Ti2SbS (R3m) by r²SCAN → electrons per atom (filled shells, S 3p) 4.5, band centre from the Fermi level (filled shells, S 3p) -6.37 eV
ScMg3Cu8 (R3m, no. 160) by r²SCAN → electrons per atom (filled shells, Sc 3d) 2.1, band centre from the Fermi level (filled shells, Sc 3d) -2.13 eV, electrons per atom (filled shells, Cu 3d) 9.8, band centre from the Fermi level (filled shells, Cu 3d) -3.21 eV
YbRuIrGe2 (I-4m2, no. 119) by r²SCAN → electrons per atom (filled shells, Yb 5d) 1.8, band centre from the Fermi level (filled shells, Yb 5d) -4.12 eV, electrons per atom (filled shells, Yb 4f) 13.6, band centre from the Fermi level (filled shells, Yb 4f) -0.53 eV, electrons per atom (filled shells, Ru 4d) 7.5, band centre from the Fermi level (filled shells, Ru 4d) -2.30 eV
NaGdPd2F8 (I422, no. 97) by r²SCAN → electrons per atom (filled shells, Gd 5d) 0.9, band centre from the valence band top (filled shells, Gd 5d) -5.26 eV, electrons per atom (filled shells, Gd 4f) 7.0, band centre from the valence band top (filled shells, Gd 4f) -3.53 eV, electrons per atom (filled shells, Pd 4d) 8.4, band centre from the valence band top (filled shells, Pd 4d) -1.34 eV
KH2PO4 (P21) by r²SCAN → electrons per atom (filled shells, O 2p) 5.1, band centre from the valence band top (filled shells, O 2p) -2.62 eV
Ta (Pm-3n) by r²SCAN → electrons per atom (filled shells, Ta 5d) 4.0, band centre from the Fermi level (filled shells, Ta 5d) -1.82 eV
FrSbO(OH)4 (P-1, no. 2) by r²SCAN → electrons per atom (filled shells, Sb 5s) 0.7, band centre from the valence band top (filled shells, Sb 5s) -7.97 eV, electrons per atom (filled shells, Sb 5p) 1.1, band centre from the valence band top (filled shells, Sb 5p) -4.37 eV, electrons per atom (filled shells, O 2p) 5.1, band centre from the valence band top (filled shells, O 2p) -2.18 eV
ZnMn2GeO6 (R3, no. 146) by r²SCAN+U → electrons per atom (filled shells, Ge 4p) 0.9, band centre from the valence band top (filled shells, Ge 4p) -5.99 eV, electrons per atom (filled shells, O 2p) 5.1, band centre from the valence band top (filled shells, O 2p) -4.18 eV
Mg2WPt9 (P4/mmm, no. 123) by r²SCAN → electrons per atom (filled shells, W 5d) 4.8, band centre from the Fermi level (filled shells, W 5d) -4.09 eV, electrons per atom (filled shells, Pt 5d) 9.0, band centre from the Fermi level (filled shells, Pt 5d) -3.60 eV
HfRuIrIn (F-43m, no. 216) by r²SCAN → electrons per atom (filled shells, Hf 5d) 2.9, band centre from the Fermi level (filled shells, Hf 5d) -3.49 eV, electrons per atom (filled shells, Ru 4d) 7.5, band centre from the Fermi level (filled shells, Ru 4d) -2.59 eV, electrons per atom (filled shells, Ir 5d) 8.0, band centre from the Fermi level (filled shells, Ir 5d) -3.49 eV
CuFe2(AsO4)2(OH)2 (P-1) by r²SCAN+U → electrons per atom (filled shells, Cu 3d) 9.2, band centre from the valence band top (filled shells, Cu 3d) -3.04 eV, electrons per atom (filled shells, Fe 3d) 5.6, band centre from the valence band top (filled shells, Fe 3d) -5.66 eV, electrons per atom (filled shells, H 1s) 0.3, band centre from the valence band top (filled shells, H 1s) -6.28 eV
Eu2Cu6P5 (I4/mmm, no. 139) by r²SCAN → electrons per atom (filled shells, Eu 5d) 2.0, electrons per atom (filled shells, Eu 4f) 6.8, band centre from the Fermi level (filled shells, Eu 4f) -0.49 eV, electrons per atom (filled shells, Cu 3d) 9.7, band centre from the Fermi level (filled shells, Cu 3d) -3.66 eV, electrons per atom (filled shells, P 3p) 3.9
Bi2ZnTiO6 (P4mm, no. 99) by r²SCAN → electrons per atom (filled shells, Ti 3d) 2.0, band centre from the valence band top (filled shells, Ti 3d) -3.82 eV, electrons per atom (filled shells, O 2p) 5.0, band centre from the valence band top (filled shells, O 2p) -3.08 eV
K6WAs4 (P63mc, no. 186) by r²SCAN+rVV10 → electrons per atom (filled shells, K 3p) 6.0, band centre from the valence band top (filled shells, K 3p) -14.39 eV, electrons per atom (filled shells, W 5d) 4.8, band centre from the valence band top (filled shells, W 5d) -2.16 eV, electrons per atom (filled shells, As 4s) 1.7, band centre from the valence band top (filled shells, As 4s) -9.50 eV
Ba5IrSb2 (Pnma, no. 62) by r²SCAN+rVV10 → electrons per atom (filled shells, Ba 5p) 6.0, band centre from the Fermi level (filled shells, Ba 5p) -14.06 eV, electrons per atom (filled shells, Ir 5d) 8.8, band centre from the Fermi level (filled shells, Ir 5d) -2.01 eV, electrons per atom (filled shells, Sb 5s) 1.8, band centre from the Fermi level (filled shells, Sb 5s) -8.55 eV
Sr2YbCu2O4Cl2 (I4/mmm, no. 139) by r²SCAN+U → electrons per atom (filled shells, Yb 5d) 1.1, band centre from the Fermi level (filled shells, Yb 5d) -4.68 eV, electrons per atom (filled shells, Yb 4f) 13.4, band centre from the Fermi level (filled shells, Yb 4f) -1.53 eV, electrons per atom (filled shells, Cu 3d) 9.4, band centre from the Fermi level (filled shells, Cu 3d) -3.89 eV